Calculated properties

substrate-free 1L h-BN with one adsorbed N atom by dielectric-dependent range-separated hybrid r2SCAN (remark: such values missed their lab check) => donor level (+1/0) above E_v 1.56 eV, (+1/0) charge transition level relative to the vacuum level -6.29 eV, acceptor level (0/−1) above E_v 3.79 eV, (0/-1) charge transition level relative to the vacuum level -4.06 eV
zincite (ZnO), P in an interstitial position by r2SCAN with HSE06 band edges (remark: a lower state may be missing; an unsure finite-size correction; the host's gap may be too narrow; the carriers probably lie mostly on the host's atoms; the guest may have taken a host atom's site) => transition level (+5/+4) above E_v 1.95 eV, transition level (+5/+4) below E_c 0.59 eV, transition level (+4/+1) above E_v 2.06 eV, transition level (+4/+1) below E_c 0.48 eV
molybdenite (MoS2) (P6_3/mmc), Sr incorporated on the Mo sublattice by r2SCAN+rVV10 with HSE06 band edges (remark: not converged with the cell's size; a lower state may be missing) => acceptor level (0/−1) above E_v 0.22 eV, acceptor level (0/−1) below E_c 1.25 eV
baddeleyite-type HfO2, B incorporated on the O sublattice, on the 4e site with 3 Hf + 1 O neighbours at a mean 2.19 Å by DFT-HSE06 (remark: the host's gap may be too narrow) => transition level (+3/+1) above E_v 3.69 eV, transition level (+3/+1) below E_c 2.00 eV, transition level (−1/−3) above E_v 4.82 eV, transition level (−1/−3) below E_c 0.86 eV
4H-SiC (P63mc), interstitial Fe, net spin 3 μB at charge +1 and 2 μB at charge 0, in a metastable form at charge +1 by DD-r2SCAN => donor level (+1/0) above E_v 1.77 eV, donor level (+1/0) below E_c 1.73 eV
Pt on S's site in free-standing monolayer 1T-PtS2 by dielectric-dependent range-separated hybrid r2SCAN (remark: the defect holds the carrier little better than the perfect sheet does; such values missed their lab check) => acceptor level (0/−1) above E_v 3.00 eV, acceptor level (0/−1) below E_c 0.16 eV, (0/-1) charge transition level relative to the vacuum level -4.26 eV
tungsten atom replacing hafnium in a free-standing 1T-HfSe2 monolayer by DFT-HSE06 (remark: such values missed their lab check) => acceptor level (0/−1) above E_v 0.66 eV, acceptor level (0/−1) below E_c 0.70 eV, (0/-1) charge transition level relative to the vacuum level -5.48 eV
beta-Si3N4 (P6_3/m), H in an interstitial position, net spin 1 μB at charge 0 and 0 μB at charge -1, in a metastable form at charge -1 by DFT-HSE06 (remark: one charge is never the lowest (negative U)) => acceptor level (0/−1) above E_v 2.80 eV, acceptor level (0/−1) below E_c 2.97 eV
monoclinic ZrO2 (P2_1/c), As incorporated on the O sublattice, on the 4e site with 3 Zr + 1 O neighbours at a mean 2.21 Å by G0W0 from r2SCAN + r2SCAN relaxation energies (remark: an unsure finite-size correction; the host's gap may be too narrow; not converged with the cell's size; not checked against measurements) => transition level (+5/+3) above E_v 2.12 eV
trigonal Te, C in an interstitial position by DD-RSH-CAM (remark: an unsure finite-size correction; a lower state may be missing; spin-orbit coupling matters here, and is left out; a charge may not be stable; this method missed its lab check) => double donor level (+2/+1) above E_v 0.01 eV, double donor level (+2/+1) below E_c 0.43 eV, donor level (+1/0) above E_v 0.10 eV, donor level (+1/0) below E_c 0.35 eV, acceptor level (0/−1) above E_v 0.23 eV, acceptor level (0/−1) below E_c 0.21 eV
wurtzite CdS (P6_3mc), N in an interstitial position by DD-RSH-CAM (remark: a lower state may be missing; this method missed its lab check) => double donor level (+2/+1) above E_v 0.39 eV, double donor level (+2/+1) below E_c 2.42 eV, donor level (+1/0) above E_v 1.80 eV, donor level (+1/0) below E_c 1.01 eV, acceptor level (0/−1) above E_v 2.65 eV, acceptor level (0/−1) below E_c 0.16 eV
rhombohedral LaAlO3 (R-3c), C on Al's site by DFT-HSE06 (remark: r2SCAN misplaces the host's 4f levels; a charge may not be stable; the host's gap may be too narrow; this method missed its lab check) => donor level (+1/0) above E_v 4.23 eV, donor level (+1/0) below E_c 1.19 eV, acceptor level (0/−1) above E_v 4.34 eV, acceptor level (0/−1) below E_c 1.08 eV
free-standing 2H-MoSe2 monolayer with Mo at the Se site by DFT-HSE06 (remark: such values missed their lab check) => donor level (+1/0) above E_v 0.40 eV, donor level (+1/0) below E_c 1.57 eV, (+1/0) charge transition level relative to the vacuum level -5.32 eV, acceptor level (0/−1) above E_v 1.35 eV, acceptor level (0/−1) below E_c 0.63 eV, (0/-1) charge transition level relative to the vacuum level -4.37 eV
trigonal YOF, Si incorporated on the F sublattice by G0W0 from r2SCAN + r2SCAN relaxation energies (remark: a charge may not be stable; the host's gap may be too narrow; the carriers probably lie mostly on the host's atoms; not converged with the cell's size; not checked against measurements) => triple acceptor level (−2/−3) above E_v 6.13 eV
sapphire (Al2O3), Be incorporated on the Al sublattice by r2SCAN with HSE06 band edges + a polaron self-interaction correction (remark: the host's gap may be too narrow; the carriers probably lie mostly on the host's atoms; this method missed its lab check) => acceptor level (0/−1) above E_v 2.12 eV, acceptor level (0/−1) below E_c 5.98 eV
α-GaN, Nb incorporated on the Ga sublattice by DD-RSH-CAM (remark: less sure for a partly filled d or f shell) => double donor level (+2/+1) above E_v 2.74 eV, double donor level (+2/+1) below E_c 0.89 eV, donor level (+1/0) above E_v 3.39 eV, donor level (+1/0) below E_c 0.24 eV
bromellite (BeO), Cu in an interstitial position by DD-RSH-CAM (remark: a lower state may be missing; the carriers may be the host's own; less sure for a partly filled d or f shell; the host's gap may be too wide; this method missed its lab check) => double donor level (+2/+1) above E_v 4.48 eV, double donor level (+2/+1) below E_c 7.19 eV, transition level (+1/−1) above E_v 8.91 eV, transition level (+1/−1) below E_c 2.77 eV
β-Ga2O3 (C2/m), F on O's site next to Li on Ga's site, in its lowest form at each charge by DFT-HSE06 (remark: not checked against measurements) => donor level (+1/0) above E_v 1.07 eV, ∂(ε(+1/0) − E_VBM)/∂P -10 meV/GPa, pressure derivative of the (+1/0) level depth below the conduction-band minimum 56 meV/GPa
tellurium atom replacing sulfur in a free-standing 1T-HfS2 monolayer by DFT-HSE06 (remark: such values missed their lab check) => transition level (+2/0) above E_v 0.18 eV, transition level (+2/0) below E_c 2.00 eV, (+2/0) charge transition level relative to the vacuum level -6.88 eV
cubic ZnTe, W incorporated on the Zn sublattice by G0W0 from r2SCAN + r2SCAN+rVV10 relaxation energies (remark: spin-orbit coupling matters here, and is left out; less sure for a partly filled d or f shell; a charge may not be stable; not converged with the cell's size; not checked against measurements) => double acceptor level (−1/−2) above E_v 2.51 eV
cubic BAs, Ni incorporated on the B sublattice by DD-RSH-CAM (remark: less sure for a partly filled d or f shell; this method missed its lab check) => donor level (+1/0) above E_v 0.13 eV, donor level (+1/0) below E_c 1.67 eV, acceptor level (0/−1) above E_v 0.51 eV, acceptor level (0/−1) below E_c 1.29 eV
interstitial Rh impurity in hydrogenated silicon nitride dielectric (amorphous SiN:H, [H] = 20 at.%), mean over cells' lowest sites by r2SCAN+rVV10 on r2SCAN geometries (remark: not checked against measurements; the glass is a bond-switching model; the guest binds to a flaw of the glass in some cells) => double donor level (+2/+1) above E_v 0.13 eV
ZnInGaO4 (R3m), Ce incorporated on the In sublattice by DD-RSH-CAM (remark: less sure for a partly filled d or f shell; the host's gap may be too wide; not checked against measurements) => donor level (+1/0) above E_v 3.83 eV, donor level (+1/0) below E_c 0.63 eV
MgO (Fm-3m), B incorporated on the Mg sublattice adjacent to a vacancy on the O sublattice, in its lowest form at each charge by DFT-r2SCAN (remark: not checked against measurements) => double donor level (+2/+1) above E_v 2.98 eV, ∂(ε(+2/+1) − E_VBM)/∂P -16 meV/GPa, pressure derivative of the (+2/+1) level depth below the conduction-band minimum 77 meV/GPa